compound & case & functional & remark & result \\
\hline
silanol-terminated SiO$_{2}$ (α-cristobalite, (101) face) with 4.9 single ≡Si–OH sites per nm² & C atom (in C4H10AlO4; bonded to 3 H and O) of the adsorbed product of the step O-AlMe(OiPr)* + O3 → O-Al(OiPr)(OOOMe)* (earlier: AlMe2(OiPr) monomer binds at O-H and loses Me as CH4), coverage 0.61 × 10¹⁴ cm⁻² & r²SCAN ΔSCF on r²SCAN+rVV10 geometries & its lab check passed, but had no case like this; the product may have lower forms & core-level C 1s binding energy (from the vacuum level of the adsorbate-free surface, calibrated to one measured line) 292.63 eV \\
clean Ir(111) surface & C atom (bonded to 2 O and C, and to Ir of the surface) of intact adsorbed CF3COOH, coverage 0.98 × 10¹⁴ cm⁻² & RPBE ΔSCF on r²SCAN+rVV10 geometries & its lab check passed, but had no case like this & core-level C 1s binding energy (from the Fermi level, calibrated to one measured line) 286.42 eV \\
gaseous tricarbonyl(1,3-cyclohexadiene)ruthenium (Ru(chd)(CO)3) & C atom (bonded to H, 2 C and Ru; C-C 1.41 to 1.43 Å, C-Ru 2.19 Å; one of 2 alike), free gas-phase molecule & HSE06 ΔSCF on r²SCAN+rVV10 geometries & its lab check passed, but lacked some of these elements & core-level C 1s binding energy (from the vacuum level, calibrated to one measured line) 290.94 eV; core-level C 1s binding-energy shift (relative to C bonded to 4 H in gaseous CH4) 0.10 eV \\
clean Cu(111) surface & C atom (in C4H13AlN; bonded to 3 H and N; one of 2 alike) of reacted AlH3(NEtMe2) (split into C4H13AlN (on Cu) and H (on Cu)), coverage 1.14 × 10¹⁴ cm⁻² & RPBE ΔSCF on r²SCAN+rVV10 geometries & its lab check passed, but had no case like this; other products may be lower; the hole is probably overscreened in this small cell & core-level C 1s binding energy (from the Fermi level, calibrated to one measured line) 286.64 eV \\
clean Mo(110) surface & C atom (in CH2; bonded to 2 H, and to 3 Mo of the surface) of the adsorbed product of the step Me* → CH2* + H* (earlier: Me is adsorbed alone), coverage 0.89 × 10¹⁴ cm⁻² & r²SCAN ΔSCF on r²SCAN+rVV10 geometries & the product may have lower forms & core-level C 1s binding energy (from the Fermi level, calibrated to one measured line) 283.34 eV \\
(0001) face of beta-Si$_{3}$N$_{4}$ bearing 6.0 NH$_{2}$ and 6.0 NH species per square nanometre & C atom (in C12H27HfO3; bonded to 3 H and C; one of 9 alike) of the adsorbed product of the step N-H* + Hf(OtBu)4 → N-Hf(OtBu)3* + tBuOH, coverage 0.67 × 10¹⁴ cm⁻² & r²SCAN ΔSCF on r²SCAN+rVV10 geometries & its lab check passed, but had no case like this; the product may have lower forms & core-level C 1s binding energy (from the vacuum level of the adsorbate-free surface, calibrated to one measured line) 288.95 eV \\
bare RuAl(110) surface & C atom (in C6H15O3Si; bonded to 3 H and C; one of 3 alike) of reacted Si(OEt)4 (split into C6H15O3Si (on Al and Ru) and C2H5O (on Al and Ru)), coverage 1.00 × 10¹⁴ cm⁻² & RPBE ΔSCF on r²SCAN+rVV10 geometries & its lab check passed, but had no case like this; other products may be lower & core-level C 1s binding energy (from the Fermi level, calibrated to one measured line) 284.94 eV \\
hydroxylated monoclinic HfO2(-111), with 2.3 terminal OH and 2.3 bridging OH per nm² & C atom (in C10H31N5Ta; bonded to 3 H and N; one of 10 alike) of reacted Ta(NMe2)5 (turned into C10H31N5Ta (with H from the slab, on Hf and O)), coverage 0.76 per nm² & HSE06 ΔSCF on r²SCAN+rVV10 geometries & its lab check passed, but had no case like this; other products may be lower & core-level C 1s binding energy (from the vacuum level of the adsorbate-free surface, calibrated to one measured line) 290.06 eV \\
bare TiN(100) & C atom (bonded to 3 H and C) of intact adsorbed EtI, coverage 0.86 per nm² & r²SCAN ΔSCF on r²SCAN+rVV10 geometries & its lab check passed, but had no case like this & core-level C 1s binding energy (from the Fermi level, calibrated to one measured line) 286.30 eV \\
clean W(110) surface & C atom (bonded to H and 2 C, and to W of the surface) of intact adsorbed Ru(EtCp)2, coverage 0.88 × 10¹⁴ cm⁻² & r²SCAN ΔSCF on r²SCAN+rVV10 geometries & its lab check passed, but had no case like this; partly dissociated, with a bond stretched by over 18% & core-level C 1s binding energy (from the Fermi level, calibrated to one measured line) 283.82 eV \\
bare NiAl(110) & C atom (bonded to 2 O and C) of intact adsorbed EtCOOH, coverage 1.08 per nm² & RPBE ΔSCF on r²SCAN+rVV10 geometries & its lab check passed, but had no case like this & core-level C 1s binding energy (from the Fermi level, calibrated to one measured line) 287.53 eV \\
amorphous InGaZnO$_{4}$ with a surface OH density of 6.9 nm⁻² & C atom (in C6H15O3Si; bonded to 3 H and C; one of 3 alike) of the adsorbed product of the step O-H* + Si(OEt)4 → O-Si(OEt)3* + EtOH, coverage 0.86 × 10¹⁴ cm⁻² & PBEsol ΔSCF on r²SCAN+rVV10 geometries & its lab check passed, but had no case like this; one small patch, and a learned potential made the glass; the surface is metastable, as it has a lower form; the product may have lower forms & core-level C 1s binding energy (from the vacuum level of the adsorbate-free surface, calibrated to one measured line) 289.65 eV \\
gaseous (allyl)(cyclopentadienyl)palladium (PdCp(allyl)) & C atom (bonded to H, 2 C and Pd; C-C 1.42 Å, C-Pd 2.06 Å), free gas-phase molecule & r²SCAN ΔSCF on r²SCAN+rVV10 geometries & its lab check passed, but lacked some of these elements & core-level C 1s binding energy (from the vacuum level, calibrated to one measured line) 290.73 eV; core-level C 1s binding-energy shift (relative to C bonded to 4 H in gaseous CH4) -0.11 eV; initial-state part of the C 1s shift (relative to C bonded to 4 H in gaseous CH4) 1.42 eV; final-state (screening) part of the C 1s shift (relative to C bonded to 4 H in gaseous CH4) -1.53 eV \\
diamond(111), with one H on each top C atom & surface C atom (bonded to 4 C; 0.5 Å below the surface's top heavy atom; one of 16 alike) & HSE06 ΔSCF on r²SCAN+rVV10 geometries & - & core-level C 1s binding energy (from the vacuum level, calibrated to one measured line) 288.42 eV; core-level C 1s binding-energy shift (relative to the substrate's own line) 0.19 eV \\
gaseous (tert-butylimido)tris(ethylmethylamido)tantalum (Ta(NtBu)(NEtMe)3) & C atom (bonded to 2 H, N and C; one of 3 alike), free gas-phase molecule & RPBE ΔSCF on r²SCAN+rVV10 geometries & its lab check passed, but lacked some of these elements & core-level C 1s binding energy (from the vacuum level, calibrated to one measured line) 290.71 eV; core-level C 1s binding-energy shift (relative to C bonded to 4 H in gaseous CH4) -0.13 eV \\
gaseous N,N'-dimethyl-2,4-pentanediimine (enamine) (Hnacnac) & C atom (bonded to N and 2 C; C-N 1.34 Å, C-C 1.38 to 1.50 Å), free gas-phase molecule & HSE06 ΔSCF on r²SCAN+rVV10 geometries & - & core-level C 1s binding energy (from the vacuum level, calibrated to one measured line) 291.17 eV; core-level C 1s binding-energy shift (relative to C bonded to 4 H in gaseous CH4) 0.33 eV \\
gaseous triisopropoxoaluminium (Al(OiPr)3) & C atom (bonded to 3 H and C; one of 6 alike), free gas-phase molecule & RPBE ΔSCF on r²SCAN+rVV10 geometries & its lab check passed, but lacked some of these elements & core-level C 1s binding energy (from the vacuum level, calibrated to one measured line) 290.23 eV; core-level C 1s binding-energy shift (relative to C bonded to 4 H in gaseous CH4) -0.61 eV \\
gaseous methoxo(methyl)bis(methylcyclopentadienyl)zirconium (Zr(MeCp)2Me(OMe)) & C atom (bonded to 3 H and C; one of 2 alike), free gas-phase molecule & PBEsol ΔSCF on r²SCAN+rVV10 geometries & its lab check passed, but lacked some of these elements & core-level C 1s binding energy (from the vacuum level, calibrated to one measured line) 290.45 eV; core-level C 1s binding-energy shift (relative to C bonded to 4 H in gaseous CH4) -0.39 eV \\
bare NiSi(010), in the setting Pnma, whose b is the shortest axis & C atom (bonded to O and W; one of 3 alike) of intact adsorbed W(CO)6, coverage 0.89 per nm² & PBEsol ΔSCF on r²SCAN+rVV10 geometries & its lab check passed, but had no case like this; the thin slab distorts; the surface is metastable, as it has a lower form; a bond of the surface opens & core-level C 1s binding energy (from the Fermi level, calibrated to one measured line) 285.99 eV \\
(0001) face of ruthenium with 25% of its hcp hollows filled by oxygen in a 2×2 superstructure & C atom (bonded to 3 H and Si; one of 3 alike) of intact adsorbed SiMe3F, coverage 0.99 × 10¹⁴ cm⁻² & PBEsol ΔSCF on r²SCAN+rVV10 geometries & its lab check passed, but had no case like this; the hole is probably overscreened in this small cell & core-level C 1s binding energy (from the Fermi level, calibrated to one measured line) 284.30 eV \\
gaseous phenol & C atom (bonded to H and 2 C; the highest in binding energy of 3 such; one of 2 alike), free gas-phase molecule & HSE06 ΔSCF on r²SCAN+rVV10 geometries & - & core-level C 1s binding energy (from the vacuum level, calibrated to one measured line) 290.40 eV; core-level C 1s binding-energy shift (relative to C bonded to 4 H in gaseous CH4) -0.44 eV \\
Si(100)-(2×1), with one H on each dimer atom & C atom (in C3H8N; bonded to 3 H and C) of the adsorbed product of the step Si-H* + Hf(NEtMe)4 → Si-NEtMe* + HfH(NEtMe)3, coverage 0.85 per nm² & PBEsol ΔSCF on r²SCAN+rVV10 geometries & the product may have lower forms & core-level C 1s binding energy (from the vacuum level of the adsorbate-free surface, calibrated to one measured line) 289.48 eV \\
amorphous Al$_{2}$O$_{3}$ with a surface OH density of 7.2 nm⁻² & C atom (in C6H19AlN3; bonded to 3 H and N; C-N 1.45 Å; one of 4 alike) of reacted Al(NMe2)3 (turned into C6H19AlN3 (with H from the slab, on Al and O)), coverage 0.90 × 10¹⁴ cm⁻² & r²SCAN ΔSCF on r²SCAN+rVV10 geometries & its lab check passed, but had no case like this; one small patch, and a learned potential made the glass; the surface is metastable, as it has a lower form; other products may be lower & core-level C 1s binding energy (from the vacuum level of the adsorbate-free surface, calibrated to one measured line) 291.20 eV \\
m-HfO$_{2}$(001) between two Ti$_{3}$AlC(001) contacts & C atom (bonded to 6 Ti at 2.02 to 2.15 Å; 2.0 Å into the electrode from the electrode's outer plane) in a stack & PBEsol ΔSCF on r²SCAN geometries & atoms' shifts narrowly missed their lab check; one small model of the interface; the stack's own moments are left out & core-level C 1s binding energy (from the Fermi level, calibrated to one measured line) 282.36 eV; core-level C 1s binding-energy shift (relative to the mean line inside the electrode) 0.02 eV; initial-state part of the C 1s shift (relative to the mean line inside the electrode) 0.02 eV; final-state (screening) part of the C 1s shift (relative to the mean line inside the electrode) 0.00 eV \\